Calculated properties

the gas-phase dissociative ionization e⁻ + Hf(SiMe3)Cl3 → Hf(SiMe3)Cl2⁺ (rearranged) + Cl + 2 e⁻ was studied in r²SCAN-D4//ωB97X-D3(BJ) (remark: not checked against measurements), where its thermochemical threshold energy at 0 K equals 11.59 eV.
An ordered monolayer of the thiol C2H6S (R-SH → RS* + ½ H2, R = ethyl) on bare Ni(111) substrate (coverage 5.5 molecules nm⁻², 2 per surface cell) was studied in rev-vdW-DF2, where its mean number of bonds to the surface equals 2.5 per molecule and its mean bond length from the molecule's S to the surface's Ni equals 2.22 Å.
A surface Si atom (bonded to 3 Si, and to Cl of the adsorbate; 0.4 Å below the adsorbate-free surface's top heavy atom) beside intact adsorbed Si2Cl6 on clean Si(100)-p(2×2) with buckled dimers (coverage 0.85 × 10¹⁴ cm⁻²) was studied in PBEsol ΔSCF on r²SCAN+rVV10 geometries (remark: its lab check passed, but had no case like this; at best metastable, as a reacted form is lower), where its core-level Si 2p3/2 binding energy (from the vacuum level of the adsorbate-free surface, calibrated to one measured line) equals 105.24 eV and its core-level Si 2p3/2 binding-energy shift (relative to the substrate's own line) equals 0.90 eV.
the gas-phase dissociation Zr(SiMe3)Cl3 → Zr(SiMe3)Cl2 + Cl was studied in B2GP-PLYP-D3(BJ)//ωB97X-D3(BJ) (remark: not checked against measurements), where its bond dissociation energy at 0 K equals 5.34 eV.